Simulation summary

beta-In2Se3 | r²SCAN | high-frequency dielectric constant 9.14 | min. optical phonon freq. -74 cm-1 | maximum zone-center phonon frequency with LO-TO splitting 212 cm-1 | largest principal refractive index 3.13 | mean Born effective charge Z* of indium 3.50 e; vs observed: In2Se3 (phase not stated): electronic permittivity = 9.53